First-principles data

Calculations on a C atom (bonded to 3 H and C) of intact adsorbed EtOH on hydroxylated m-ZrO₂(-111) at a bridging OH coverage of 4.5 nm⁻² (areal coverage of 0.75 per square nanometer) with r2SCAN ΔSCF on r2SCAN+rVV10 geometries (remark: not checked against measurements; a bond of the surface opens) yield a core-level C 1s binding-energy shift (relative to C bonded to 3 H and C in gaseous EtOH) of -0.64 eV, an initial-state part of the C 1s shift (relative to C bonded to 3 H and C in gaseous EtOH) of 0.47 eV and a final-state (screening) part of the C 1s shift (relative to C bonded to 3 H and C in gaseous EtOH) of -1.11 eV.
With PBEsol ΔSCF on r2SCAN+rVV10 geometries, we obtain for a C atom (in C3H9Si; bonded to 3 H and Si; one of 3 alike) of the adsorbed product of the step SiMe3(NMe2) → SiMe3* + NMe2* on bare, unpassivated (0001) surface of the α polymorph of Al₂O₃ (areal coverage of 0.73 per square nanometer) (remark: not checked against measurements; the product may have lower forms) a core-level C 1s binding-energy shift (relative to C bonded to 3 H and Si in gaseous SiMe3(NMe2)) of -1.53 eV.
With RPBE ΔSCF on r2SCAN+rVV10 geometries, we obtain for a C atom (bonded to O and Co, and to Ni of the surface) of intact adsorbed CoCp(CO)2 on bare NiSi(010), in the setting Pnma, whose b is the shortest axis (coverage 0.89 per nm²) (remark: not checked against measurements; the thin slab distorts; the surface is metastable, as it has a lower form; partly dissociated, with a bond stretched by over 18%; a bond of the surface opens) a core-level C 1s binding-energy shift (relative to C bonded to O and Co in gaseous CoCp(CO)2, after adding the adsorbate-free surface's work function) of -2.28 eV.
Calculations on a C atom (in a molecule with no bond to the surface; bonded to 3 H and C; one of 4 alike) of intact adsorbed Si(OEt)4 on amorphous SiO2 with 4.1 OH per nm² (coverage 0.69 per nm²) with PBEsol ΔSCF on r2SCAN+rVV10 geometries (remark: not checked against measurements; one small patch, and a learned potential made the glass; the surface is metastable, as it has a lower form) yield a core-level C 1s binding-energy shift (relative to C bonded to 3 H and C in gaseous Si(OEt)4) of -0.04 eV.
Calculations on a C atom (bonded to 2 H and C, and to 3 Mo of the surface) of intact adsorbed (2,4-dimethylpentadienyl)(ethylcyclopentadienyl)ruthenium on pristine molybdenum (110) substrate (areal coverage of 0.89 per square nanometer) with PBEsol ΔSCF on r2SCAN+rVV10 geometries (remark: not checked against measurements; partly dissociated, with a bond stretched by over 18%) yield a core-level C 1s binding-energy shift (relative to C bonded to 2 H, C and Ru in gaseous Ru(EtCp)(dmpd), after adding the adsorbate-free surface's work function) of 0.07 eV.
Calculations on a C atom (bonded to H, 2 C and Ru; one of 5 alike) of intact adsorbed RuCpEt(CO)2 on (2×2)-O_hcp/Ru(0001) at θ_O = 0.25 (areal coverage of 0.99 per square nanometer) with RPBE ΔSCF on r2SCAN+rVV10 geometries (remark: not checked against measurements; at best metastable, as a reacted form is lower) yield a core-level C 1s binding-energy shift (relative to C bonded to H, 2 C and Ru in gaseous RuCpEt(CO)2, after adding the adsorbate-free surface's work function) of -0.82 eV.
Calculations on a C atom (in C4H4S; bonded to H and C, and to Al and 2 Ru of the surface) of reacted thiophene (rearranged) on bare RuAl(110) (coverage 1.00 per nm²) with PBEsol ΔSCF on r2SCAN+rVV10 geometries (remark: not checked against measurements; other products may be lower) yield a core-level C 1s binding-energy shift (relative to C bonded to H, C and S in gaseous thiophene, after adding the adsorbate-free surface's work function) of -2.17 eV.
With PBEsol ΔSCF on r2SCAN+rVV10 geometries, we obtain for a C atom (in C5H11O2; bonded to 3 H and C; one of 3 alike) of reacted tBuCOOH (turned into C5H11O2 (with H from the slab, on Si)) on Si0.5Ge0.5(100)-(2×1), with one H on each dimer atom (coverage 0.82 per nm²) (remark: not checked against measurements; one random arrangement of the alloy; other products may be lower) a core-level C 1s binding-energy shift (relative to C bonded to 3 H and C in gaseous tBuCOOH) of -1.00 eV.